Computed values

compound & space group & case & method & remark & result \\
\hline
Pb$_2$MgSn$_2$Se$_5$ & R$\bar{3}$m, rhombohedral & - & TPSS & - & density of electronic states g(E) within roughly 0.2 eV on either side of the Fermi level 0.018 states/eV per atom \\
IrRu7 & Fm-3m & on the lattice of IrNi7 & r2SCAN & - & density of electronic states g(E) within roughly 0.2 eV on either side of the Fermi level 0.700 states/eV per atom \\
SnMoSe3Te & Pm & - & SOGGA11 & - & density of electronic states g(E) within roughly 0.2 eV on either side of the Fermi level 0.537 states/eV per atom \\
IrPtGe$_2$Si$_2$ & R$\bar{3}$m, rhombohedral & +2.4% biaxial strain in the (0001) plane & BLYP & - & density of electronic states g(E) within roughly 0.2 eV on either side of the Fermi level 0.254 states/eV per atom \\
NaHg & R$\bar{3}$m, rhombohedral & - & rSCAN & - & density of electronic states g(E) within roughly 0.2 eV on either side of the Fermi level 0.415 states/eV per atom; avg. Fermi velocity v$_F$ 9.609 10⁵ m/s \\
tungsten monophosphide & I4$_1$md, tetragonal & - & LDA+SOC & - & density of electronic states g(E) within roughly 0.2 eV on either side of the Fermi level 0.519 states/eV per atom; avg. Fermi velocity v$_F$ 4.787 10⁵ m/s \\
TiCuPt$_3$Al & Amm2, orthorhombic & - & SOGGA & - & density of electronic states g(E) within roughly 0.2 eV on either side of the Fermi level 0.591 states/eV per atom \\
Nb$_7$Cu & I4/mmm, tetragonal & +3.6% shear strain between [001] and [100] & r2SCAN & - & density of electronic states g(E) within roughly 0.2 eV on either side of the Fermi level 1.004 states/eV per atom; strain energy per atom 2.923 meV atom⁻¹; shear stress 1.437 GPa \\
MgSnBi2 & Pmmn, orthorhombic & - & r2SCAN & - & density of electronic states g(E) within roughly 0.2 eV on either side of the Fermi level 0.343 states/eV per atom \\
In5N4P & I-4m2 & - & PBEsol & - & density of electronic states g(E) within roughly 0.2 eV on either side of the Fermi level 0.115 states/eV per atom \\
Ti$_2$Nb$_2$MoNi & P4mm, tetragonal & +1.5% biaxial strain in the (110) plane & r2SCAN & - & density of electronic states g(E) within roughly 0.2 eV on either side of the Fermi level 0.985 states/eV per atom; strain energy per atom 2.826 meV atom⁻¹; mean biaxial stress (tension positive) 2.001 GPa \\
ordered In$_{0.8}$Al$_{0.2}$P$_{0.2}$Sb$_{0.8}$ & R3m, rhombohedral & - & HSE06 & - & density of electronic states g(E) within roughly 0.2 eV on either side of the Fermi level 0.026 states/eV per atom \\
W2FeB2 & P4/mbm & +1.5% uniaxial strain along [001] & LDA & - & density of electronic states g(E) within roughly 0.2 eV on either side of the Fermi level 0.599 states/eV per atom; spin polarization near the Fermi level -48.86 %; maximum site-projected spin moment 1.232 μB; strain energy per atom 2.391 meV atom⁻¹; uniaxial stress (tension positive) 4.014 GPa \\
Ta$_3$HgN & Cmcm, orthorhombic & - & r2SCAN+SOC & - & density of electronic states g(E) within roughly 0.2 eV on either side of the Fermi level 0.368 states/eV per atom \\
Ag$_2$YAsO$_4$ & P2/m, monoclinic & - & PBEsol & - & density of electronic states g(E) within roughly 0.2 eV on either side of the Fermi level 0.066 states/eV per atom \\
B1 indium monoarsenide & - & at 2 GPa & HSE06 & - & density of electronic states g(E) within roughly 0.2 eV on either side of the Fermi level 0.445 states/eV per atom; avg. Fermi velocity v$_F$ 9.761 10⁵ m/s \\
IrCo$_2$Ni & I4/mmm, tetragonal & - & PBEsol & - & density of electronic states g(E) within roughly 0.2 eV on either side of the Fermi level 1.424 states/eV per atom; avg. Fermi velocity v$_F$ 2.784 10⁵ m/s \\
TiCoPtAl & F$\bar{4}$3m, cubic & - & OFR2 & - & density of electronic states g(E) within roughly 0.2 eV on either side of the Fermi level 0.298 states/eV per atom; avg. Fermi velocity v$_F$ 2.691 10⁵ m/s; spin polarization near the Fermi level 51.39 %; maximum site-projected spin moment 1.520 μB \\
ScNi$_5$ & P6/mmm, hexagonal & +6.75% shear strain between [1-100] and [11-20] & LDA & - & density of electronic states g(E) within roughly 0.2 eV on either side of the Fermi level 1.007 states/eV per atom; spin polarization near the Fermi level -23.79 %; maximum site-projected spin moment 0.339 μB \\
Sn$_3$S$_5$Te & P3m1, trigonal & on the lattice of Zr3S5Te & HSE06+D3(BJ) & - & density of electronic states g(E) within roughly 0.2 eV on either side of the Fermi level 0.102 states/eV per atom \\
In$_7$Te & Fm$\bar{3}$m, cubic & +1.5% uniaxial strain along [110] & vdW-DF3-opt1 & doubtful: the k-mesh, or the interpolation on it, may be too coarse & density of electronic states g(E) within roughly 0.2 eV on either side of the Fermi level 0.383 states/eV per atom; strain energy per atom 0.546 meV atom⁻¹; uniaxial stress (tension positive) 0.449 GPa \\
ordered Hf$_{0.5}$Zr$_{0.5}$N & R$\bar{3}$m, rhombohedral & - & vdW-DF2 & - & density of electronic states g(E) within roughly 0.2 eV on either side of the Fermi level 0.319 states/eV per atom; avg. Fermi velocity v$_F$ 8.166 10⁵ m/s \\
Co$_2$AlSi$_2$ & P$\bar{3}$m1, trigonal & -2% biaxial strain in the (0001) plane & PBEsol & - & density of electronic states g(E) within roughly 0.2 eV on either side of the Fermi level 0.270 states/eV per atom; strain energy per atom 11.88 meV atom⁻¹; mean biaxial stress (tension positive) -8.049 GPa \\
PtIrNi$_2$Al$_4$ & Pmm2, orthorhombic & - & PBEsol & - & density of electronic states g(E) within roughly 0.2 eV on either side of the Fermi level 0.342 states/eV per atom \\